Simulation summary

| Crystal | System | Functional | Remark | Result |
|---|---|---|---|---|
| PdSi in contact with Si(110), with segregated Te | - | r2SCAN | - | interface energy 1.01 J/m² |
| ErZn12 in contact with GaN(10-10) | - | r2SCAN | - | interface energy 1.13 J/m² |
| cubic LiI(100)/cubic RuSi(100) junction | - | r²SCAN+rVV10 with HSE06 band edges | - | valence offset (film less substrate) -1.62 eV; conduction offset (film less substrate) 2.65 eV |
| cubic CdS(110) grown on cubic BaSnO3(110) | - | r²SCAN+rVV10 | - | work of separation 1.32 J/m²; shortest distance across 2.48 Å; interface dipole 0.39 eV |
| Cr3Si in contact with Si(111), with segregated Pd | - | r²SCAN with HSE06 band edges | this method failed its lab check | electron barrier 0.48 eV; hole barrier 0.64 eV |
| Pmc21 ScAlN2(100) [wurtzite (11-20)] on Pnma GeSe(100) | - | r²SCAN+rVV10 with HSE06 band edges | - | valence offset (film less substrate) -1.48 eV; conduction offset (film less substrate) 1.40 eV |
| hydrogen in an interstitial site at the 4H-SiC(0001)/TiN(111) interface | 3.05 x 10^14 cm^-2 | HSE06 | the contact is strongly strained; an idealized interface; the same calculation in r2SCAN failed its lab check on Si and Ge | energy relative to the main interface site (as an interstitial, in the interior of 4H-SiC) 2.03 eV; energy relative to the main interface site (as an interstitial, in the interface) 0.00 eV; energy relative to the main interface site (as an interstitial, in the interior of TiN) 1.04 eV |
| Im-3m Ra(110) on Fm-3m LaP(100) | - | r²SCAN+rVV10 | this method failed a lab check: work of separation | work of separation 0.96 J/m² |
| monolayer h-BN on As(0001) | - | r²SCAN+rVV10 with HSE06 band edges | - | electron barrier 3.207 eV; hole barrier 2.413 eV |
| cubic LiAlGe(100)/tetragonal BaCu2O2(001) junction | - | r²SCAN+rVV10 with HSE06 band edges | - | valence offset (film less substrate) 2.64 eV; conduction offset (film less substrate) 0.38 eV |
| tetragonal InGaAs2(100) [zincblende (110)]/cubic ZnTe(110) junction | - | r²SCAN+rVV10 | not checked against measurements | valence offset (film less substrate) 0.07 eV; conduction offset (film less substrate) -1.27 eV |
| monolayer antimonene on MoSi2(110) | - | r²SCAN+rVV10 with HSE06 band edges | this method failed a lab check: a barrier's change between two contacts, against spectra | electron barrier 0.601 eV; hole barrier 0.868 eV |
| I222 Ag2BaSnSe4(010) on C2/m As2Te3(001) | - | r²SCAN+rVV10 | - | work of separation 0.23 J/m²; shortest distance across 3.16 Å; interface dipole 0.00 eV |
| hexagonal WC(11-20) grown on rhombohedral Al2O3(01-12) | - | r²SCAN+rVV10 | this method failed a lab check: work of separation | work of separation 1.44 J/m² |
| TaN in contact with β-Ga2O3(100) | - | r²SCAN with HSE06 band edges | this method failed its lab check | electron barrier 0.43 eV; hole barrier 3.75 eV |
| monolayer HfSe2 on TiS2 | - | r²SCAN+rVV10 with HSE06 band edges | this method failed a lab check: a barrier's change between two contacts, against spectra | electron barrier 1.041 eV; hole barrier 0.095 eV |
| PtAl2 on InP(001) | - | r2SCAN | - | interface energy 0.76 J/m² |
| Fm-3m Co2FeSi(110) on Fddd Sc2Se3(001) | - | r²SCAN+rVV10 | this method failed a lab check: work of separation | work of separation 1.55 J/m² |
| Pt3Zn in contact with InP(001) | - | r²SCAN with HSE06 band edges | this method failed its lab check | electron barrier 0.36 eV; hole barrier 0.97 eV |
| cubic HoNiSb(110) grown on orthorhombic GeSe(001) | - | r²SCAN+rVV10 | - | work of separation 1.33 J/m²; shortest distance across 2.29 Å; interface dipole -1.06 eV |
| hexagonal AlN(11-20) grown on cubic Lu2O3(100) | - | r²SCAN+rVV10 | - | work of separation 1.67 J/m²; shortest distance across 1.71 Å; interface dipole 1.35 eV |
| tetragonal In(110) grown on tetragonal AuI(001) | - | r²SCAN+rVV10 | - | shortest distance across 3.54 Å; interface dipole 0.05 eV |
| orthorhombic Sr3SiO(100)/orthorhombic Sr2GeSe4(010) junction | - | r²SCAN+rVV10 with HSE06 band edges | - | valence offset (film less substrate) 2.40 eV; conduction offset (film less substrate) 0.45 eV |
| amorphous ZrO2 with a crystalline Hf3ZrN4 overlayer, with 2 O/nm² at the interface | - | r2SCAN | a learned potential made the glass | work function of the parted electrode 4.797 eV; unrelaxed work of separation 4.780 J/m² |
| cubic TaC(100) grown on trigonal MgCl2(0001) | - | r²SCAN+rVV10 | this method failed a lab check: work of separation | work of separation 0.35 J/m² |
| monoclinic Gd3BiO3(100) contacted by monoclinic Pt3Si(10-1) | - | r²SCAN+rVV10 with HSE06 band edges | this method failed a lab check: a barrier's change between two metals on one substrate; 4f levels left out | electron barrier 0.99 eV; hole barrier -0.37 eV |
| amorphous HfO2 with a NbTa overlayer | - | r2SCAN | a learned potential made the glass; this method failed a lab check: effective work function on HfO₂ | effective work function 3.721 eV |
| Mo5Si3 in contact with Si(111), with segregated As | - | r2SCAN | - | interface energy 1.28 J/m² |
| Ta2O5(110) (B-type pentoxide structure)–Cu(001) interface | - | r²SCAN+rVV10 | this method failed a lab check: a work of adhesion's change between two substrates | work of separation 1.14 J/m²; work of adhesion (at most twice the metal's surface energy) 1.14 J/m²; contact angle 116 degrees |
| Pt3Ga in contact with diamond(001) | - | r²SCAN with HSE06 band edges | this method failed its lab check | electron barrier 4.79 eV; hole barrier 0.51 eV |
| tetragonal InGaAs2(100) [zincblende (110)] grown on tetragonal AgLaOS(102) | - | r²SCAN+rVV10 | - | work of separation 0.79 J/m²; shortest distance across 2.23 Å; interface dipole 0.92 eV |
| amorphous Al2O3 with a crystalline Mo3Ti overlayer, with 2 O/nm² at the interface | - | r2SCAN | a learned potential made the glass | work function of the parted electrode 4.687 eV; unrelaxed work of separation 2.187 J/m² |